Simulation summary

Sc4AsPS2 in P2/m, no. 10
functional: r2SCAN
imaginary part of the dielectric constant due to interband transitions at 3 eV: 7.4
imaginary part of the dielectric constant due to interband transitions at 5 eV: 7.5

TiMoGe4 in Cmmm, no. 65
functional: r2SCAN
imaginary part of the dielectric constant due to interband transitions at 0.5 eV: 30
imaginary part of the dielectric constant due to interband transitions at 0.75 eV: 28
imaginary part of the dielectric constant due to interband transitions at 1 eV: 30
imaginary part of the dielectric constant due to interband transitions at 1.25 eV: 31
imaginary part of the dielectric constant due to interband transitions at 1.5 eV: 32
imaginary part of the dielectric constant due to interband transitions at 2 eV: 25

MgNi7Sb2 in I4/mmm
functional: r2SCAN
imaginary part of the dielectric constant due to interband transitions at 3 eV: 9.6
imaginary part of the dielectric constant due to interband transitions at 5 eV: 7.6

Y2Rh2O7 in Fd-3m, no. 227
functional: r2SCAN
imaginary part of the dielectric constant due to interband transitions at 0.5 eV: 19
imaginary part of the dielectric constant due to interband transitions at 0.75 eV: 7.4
imaginary part of the dielectric constant due to interband transitions at 1 eV: 3.1
imaginary part of the dielectric constant due to interband transitions at 1.25 eV: 1.2
imaginary part of the dielectric constant due to interband transitions at 1.5 eV: 0.82
imaginary part of the dielectric constant due to interband transitions at 2 eV: 0.34

ScTe3 in P21/m
functional: r²SCAN+rVV10
imaginary part of the dielectric constant due to interband transitions at 0.5 eV: 17
imaginary part of the dielectric constant due to interband transitions at 0.75 eV: 13
imaginary part of the dielectric constant due to interband transitions at 1 eV: 12
imaginary part of the dielectric constant due to interband transitions at 1.25 eV: 12
imaginary part of the dielectric constant due to interband transitions at 1.5 eV: 12
imaginary part of the dielectric constant due to interband transitions at 2 eV: 9.9

CeRh2Si2 in I4/mmm, no. 139
functional: r2SCAN
imaginary part of the dielectric constant due to interband transitions at 0.5 eV: 55
imaginary part of the dielectric constant due to interband transitions at 0.75 eV: 46
imaginary part of the dielectric constant due to interband transitions at 1 eV: 35
imaginary part of the dielectric constant due to interband transitions at 1.25 eV: 40
imaginary part of the dielectric constant due to interband transitions at 1.5 eV: 31
imaginary part of the dielectric constant due to interband transitions at 2 eV: 18

YMgRu in P21/c
functional: r2SCAN
imaginary part of the dielectric constant due to interband transitions at 3 eV: 14
imaginary part of the dielectric constant due to interband transitions at 5 eV: 5.1

BaLa5Ag6 in Cmmm, no. 65
functional: r2SCAN
imaginary part of the dielectric constant due to interband transitions at 0.5 eV: 41
imaginary part of the dielectric constant due to interband transitions at 0.75 eV: 25
imaginary part of the dielectric constant due to interband transitions at 1 eV: 20
imaginary part of the dielectric constant due to interband transitions at 1.25 eV: 15
imaginary part of the dielectric constant due to interband transitions at 1.5 eV: 12
imaginary part of the dielectric constant due to interband transitions at 2 eV: 12